DFT results

Calculations on interstitial niobium in Si (charge 0, spin 1/2, about C3v symmetry, nucleus: Nb with 10 Si at 2.45 to 2.81 Å, part of the defect and with the most spin) with HSE06 (remark: sensitive to the k-mesh) yield a net spin on the atom (in its Voronoi cell) of 0.424 electrons, a net s spin on the atom (in its PAW sphere) of 0.003 electrons, a net p spin on the atom (in its PAW sphere) of 0.003 electrons and a net d spin on the atom (in its PAW sphere) of 0.357 electrons.
Calculations on oxygen on the carbon site in 4H-SiC (4H polytype, charge +1, spin 1/2, on the hexagonal site of C, about Cs symmetry, nucleus: Si with 4 C at 1.88 to 1.89 Å, 3.09 Å from the atom with the most spin, mean of 2 alike) with PBEsol on HSE06 geometries yield a net spin on the atom (in its Voronoi cell) of 0.013 electrons.